Calculated properties

rocksalt PbSe, substitutional Zr impurity at the Pb site, 1 in 16; DFT (PBEsol) (remark: doubtful: the moment doesn't fit the electron count, so bands are partly filled on this k-mesh); net spin moment of the cell: 0.750 μB; largest spin moment on one atom: 0.092 μB
Nb2Mn3Al (space group P63/mmc), (10-10) surface, 4.2 Å film; r2SCAN meta-GGA; magnetic moment: 1.27 μB/atom
FeBi2 (space group I4/mcm), (101) surface, 6.5 Å film; r2SCAN meta-GGA; density of states within about 0.2 eV of the Fermi level: 0.531 states/eV per atom; spin polarisation near the Fermi level: -26.42 %; largest spin moment on one atom: 2.942 μB
Ti2VO6 (space group Pnnm, #58), (100) surface plane, 9.3 Å film; DFT (PBEsol); calculated band gap: 0.00 eV
In5Ga3Se8 (space group Pm, #6), substitutional I impurity at the Se site (site 8 of 8), 1 in 16; PET-OMAD-S+D3(BJ) (machine-learned potential); substitution energy: 0.40 eV
K2PtH4 (space group P42/mnm, #136); HSE06 hybrid DFT; calculated band gap: 4.40 eV
Pd9GaSn2 (space group I4mm, #107), neutral Pd vacancy (site 4 of 6), 24-atom cell, from the pure elements; MACE-MPA-0 (machine-learned potential); formation energy: 1.01 eV
CdZn2S3 (space group R3m, #160), substitutional Sb impurity at the Zn site (site 1 of 2), 1 in 8; DFT (PBEsol) (remark: doubtful: the moment doesn't fit the electron count, so bands are partly filled on this k-mesh); net spin moment of the cell: 0.704 μB; largest spin moment on one atom: 0.202 μB
VPt3S8 (space group P-3m1), Nb substituting for Pt (site 1 of 2), 1 in 9; r2SCAN meta-GGA (remark: doubtful: it includes the strain energy of another functional's geometry); substitution energy: -1.03 eV
In5GaTeSe5, neutral In vacancy (site 3 of 5) in a sheet, 36-atom cell, from the pure elements; DFT (PBEsol); formation energy: 2.23 eV
CoPt5 (space group P-62m, #189), (10-10) surface plane, 12.3 Å film; HSE06 hybrid DFT; density of states within about 0.2 eV of the Fermi level: 0.485 states/eV per atom; spin polarisation near the Fermi level: -55.05 %; largest spin moment on one atom: 2.564 μB
Cs3RbNa2As2 (space group P3m1), (11-20) surface, 13.5 Å film; r2SCAN meta-GGA; ionization potential: 2.43 eV
ScPd2Zn3 (space group P6/mmm, #191), substitutional Au impurity at the Zn site, 1 in 18; r2SCAN meta-GGA; density of states within about 0.4 eV of the Fermi level: 0.507 states/eV per atom
AgCu9 (space group C2/m), (100) surface, 12.1 Å film; PET-MAD-S 1.6 (machine-learned potential); surface energy: 1.84 J/m2
Gd2SCl4 (space group C2/c); HSE06 hybrid DFT; magnetic moment: 2.00 μB/atom
half-Heusler ErAuSn, (110) surface plane, 4.7 Å film; PET-OMat-S (machine-learned potential); surface energy: 1.03 J/m2
ZrPdSb (space group Pnma, #62), (001) surface plane, 7.9 Å film; r2SCAN meta-GGA; density of states within about 0.2 eV of the Fermi level: 0.692 states/eV per atom
SrLu2O4 (space group Cmcm, #63), substitutional In impurity at the Sr site, 1 in 4; r2SCAN meta-GGA; net spin moment of the cell: 1 μB; largest spin moment on one atom: 0.190 μB
CsCaSbCl6 (space group P312); HSE06 hybrid DFT; electron effective mass: 1.26 m_e
In2Ga2PAs3 (space group Pm, #6), substitutional Si impurity at the As site (site 6 of 6), 1 in 12; r2SCAN+rVV10 (remark: doubtful); substitution energy: 1.58 eV
MgScGa (space group P63/mmc, #194); r2SCAN+SOC; formation energy: -0.49 eV/atom
A15 V3Ge (space group Pm-3n, #223); optPBE-vdW; density of states within about 0.4 eV of the Fermi level: 1.305 states/eV per atom
Mg4La2NiAu (space group Amm2, #38); MACE-MPA-0 (machine-learned potential) (remark: without LO-TO splitting); highest zone-center phonon: 243 cm-1
Mo2CrMn3 (space group R-3m, #166), neutral Mn-on-Mo antisite, 24-atom cell; MS1 (remark: doubtful); density of states within about 0.4 eV of the Fermi level: 1.011 states/eV per atom; spin polarisation near the Fermi level: -6.63 %; net spin moment of the cell: 8.829 μB; largest spin moment on one atom: 3.301 μB